Simulation summary

monoclinic ZrO2, (Cl_O + V_O) complex, charge -2, spin 1/2, on the O site with 4 Zr at a mean 2.21 Å and the O site with 3 Zr at a mean 2.09 Å, about C1 symmetry, nucleus: Zr with 5 O at 2.13 to 2.45 Å and 1 Cl at 2.41 Å, 3.19 Å from the atom with the most spin
functional: PBEsol on HSE06 geometries
∫(ρ↑ − ρ↓) dV over the atom's Voronoi cell: 0.190 electrons

amorphous mixed oxide of indium, gallium and zinc in the atomic proportions 4:1:1, O atom (bonded to 4 In at 2.12 to 2.31 Å), pristine, quenched model 1
functional: LAK on r²SCAN geometries
remark: such values missed their lab check; a learned potential made the glass
C_Q (e²qQ/h) of ¹⁷O: 2.65 MHz

clean (110) surface of NiAl, surface Ni atom (bonded to 6 Al and 4 Ni, and to Mo of the adsorbate; 0.2 Å below the adsorbate-free surface's top heavy atom) beside intact adsorbed MoOCl4, surface coverage 1.08 nm⁻²
functional: PBEsol ΔSCF on r²SCAN+rVV10 geometries
remark: its lab check passed, but had no case like this; may be in another magnetic state; at best metastable, as a reacted form is lower
Ni 2p3/2 core-electron binding energy (CEBE) from EF on a scale anchored to one measured line: 852.82 eV
Ni 2p3/2 binding energy shift relative to the substrate peak: -0.05 eV

gas-phase dissociative ionization e⁻ + SiMe2(OMe)2 → SiMe2(OMe) + OCH3⁺ (rearranged) + 2 e⁻
functional: ωB97M-V//ωB97X-D3(BJ)
remark: not checked against measurements
reaction threshold energy from thermochemistry at 0 K: 12.40 eV

step in which adsorbed NH3 and adsorbed I react to give adsorbed NH2 and adsorbed HI on Al/Ir-terminated IrAl(110)
functional: rev-vdW-DF2
dTS(N-H), breaking bond: 1.81 Å
H···I distance in the TS geometry (bond making): 1.73 Å
imaginary frequency of the transition state (magnitude, rigid slab): 227 cm^-1
q_Bader(ads) at the TS: -0.41 e
ZPE correction to Ea,fwd: -0.19 eV

Cl-decorated •Ge≡Ge_3 center in the near-interface region of an Al2O3/Ge(001) stack, 0.5 Å deep in Ge, interface 2, bottom Ge(001)/Al2O3 interface
functional: HSE06
remark: one site in one model; shallow levels aren't counted; a lower structure may be missing
stable charge state throughout the Ge band gap: 0.00 e

HfF4 surface with (100) orientation, reaction Hf(CO)2* + 4 F* → Hf vacancy + HfF4(CO)2(g) at a top Hf atom (originally bonded to 6 F), 1.52 nm² surface cell
functional: rev-vdW-DF2//r²SCAN+rVV10
remark: not checked against measurements
E_des of the etch product: 2.84 eV

gas-phase dissociative electron attachment e⁻ + SiCl3(NHMe) → SiCl3 + NHMe⁻
functional: PBE0-D3(BJ)//ωB97X-D3(BJ)
remark: not checked against measurements
reaction threshold energy from thermochemistry at 0 K: 3.95 eV

alpha-Al2O3 in R-3c, Be on Al's site, charge -1, Be relaxed off the site, no free-carrier scattering, 1e20 defects/cm³
functional: HSE06 (partly with r²SCAN force constants) + T-matrix and Boltzmann transport
remark: the same calculation in r2SCAN missed its lab check on dopants that give free carriers; the defect's scattering is probably a little low
phonon thermal conductivity normal to the c-axis at 300 K: 32.7 W/(m K)
c-axis lattice thermal conductivity κL at 300 K: 32.8 W/(m K)

aminated m-HfO2(001) (3.8 bridging NH2/nm², 3.8 bridging OH/nm²), etch step *Hf + *NH2 + HF(g) + HF(g) → *Hf-F + HF(g) + NH3(g) (HF turning NH2 into NH3, with a second HF as the proton's relay), 1.06 nm² surface cell
functional: ωB97M-V//r²SCAN+rVV10
remark: not checked against measurements; the surface is metastable, as it has a lower form
overall reaction energy, separated reactants to separated products: -0.22 eV
minimum ΔE_rxn over the sites sampled (separated reactants → separated products): -1.06 eV

diamond cubic Si in Fd-3m, N on Si's site, net spin 1 μB at charge 0 and 0 μB at charge -1
functional: r²SCAN
remark: such energies were too low in their lab check
vertical photoionization energy for electron emission from charge state -1: 0.29 eV
photon energy of vertical emission on hole capture at charge -1, if radiative: 0.48 eV

low-cristobalite SiO2 (101) facet terminated by single silanols at 4.9/nm², O atom (in C6H18HfMgN3O; bonded to Hf and Mg; accepting an H bond from O) of the adsorbed product of the step Mg-O-H* + Hf(NMe2)4 → Mg-O-Hf(NMe2)3* + HNMe2 (earlier: MgCp2 binds at O-H and loses Cp as CpH, then H2O replaces the grafted group's Cp with OH, releasing CpH), surface coverage 0.61 nm⁻²
functional: r²SCAN+rVV10
remark: the product may have lower forms
O–Hf bond length: 1.89 Å
O–Mg bond length: 1.95 Å
H-to-acceptor distance in the hydrogen bond received from oxygen: 1.55 Å
Δz above the uppermost heavy atom of the adsorbate-free surface: 1.4 Å

Ru2YGe2 in I4/mmm, after r2SCAN structural relaxation
functional: r²SCAN + Boltzmann transport with a constant mean free path
remark: not checked against measurements
transverse orbital magnetoresistance Δρ/ρ at Bλ = 100 T nm (averaged over three axes): 0.38 %
transverse orbital magnetoresistance Δρ/ρ at Bλ = 1000 T nm (averaged over three axes): 15 %
orbital Δρ∥/ρ0 averaged over three axes at Bℓ = 100 T·nm: 0.12 %
orbital Δρ∥/ρ0 averaged over three axes at Bℓ = 1000 T·nm: 4.8 %

V_O defect in amorphous In-Ga-Zn oxide, In/Ga/Zn = 5/1/3, sample-averaged value
functional: r²SCAN
remark: a learned potential made the glass; not checked against measurements; the RPA puts such levels lower in energy; some of its traps are shallow in r2SCAN, and may ionise in a larger cell
Ec − E(+2/0), lowest-energy site for each charge state: -0.67 eV

clean Pt(111) surface, reaction MoCl5 → MoCl4* + Cl* at a full inhibitor layer of trimethoxy(propyl)silane (bound by Si(nPr)(OMe)3 → SiC6H15O3* + ½ H2; 1.8 per nm²), 1.67 nm² surface unit cell, gas-phase pressure of 10 Pa
functional: transition-state theory on rev-vdW-DF2//r²SCAN+rVV10
remark: not checked against measurements; from a constrained structure, not a true saddle; its electronic state is in doubt; the adsorbed precursor is ionized, so this holds only at about one per cell; the inhibitors move aside, over an unknown barrier; the product can fall back, so it assumes a further step that takes 1 s; the rate leaves out the wait in a deeper state, so may be far too fast; the top may be a constrained point on the way into the layer; with estimated vibrations
log10 of the net rate per site in s⁻¹ at 250 °C, ignoring competing reactions: 0.9
log10 of the net rate per site in s⁻¹ at 400 °C, ignoring competing reactions: -2.3
log10 of the net rate per site in s⁻¹ at 550 °C, ignoring competing reactions: -4.4

D019 Ir3Mo, (10-11) single crystal, in-plane transport perpendicular to [-12-10], fully diffuse surface scattering (p = 0)
functional: r²SCAN + a Boltzmann size-effect model
remark: not checked against measurements; its bulk resistivity comes from a calculation that missed its lab check
square-wire resistivity at 295 K and 5 nm linewidth: 36.1 micro-ohm cm
square-wire resistivity at 295 K and 10 nm linewidth: 25.0 micro-ohm cm
square-wire resistivity at 295 K and 20 nm linewidth: 19.6 micro-ohm cm